* reaction Ru(cyclo[CH2CHCHCHCHCH])(cymene)* → Ru(cymene)* + cyclo[CH2CHCHCHCHCH]* on Ru(0001), cymene: p-cymene: harmonic transition-state theory on rev-vdW-DF2 (remark: this method missed its lab check on barriers; the barrier may be far too high, as the path may not begin at the reactant's lowest pose; no saddle, as the path falls straight to the products) log10 of the rate constant of the forward reaction in s⁻¹ at 200 °C 1.7, log10 of the rate constant of the forward reaction in s⁻¹ at 300 °C 3.8, log10 of the rate constant of the forward reaction in s⁻¹ at 400 °C 5.2, log10 kb (s⁻¹ per site, unit coverages) at 300 °C -2.0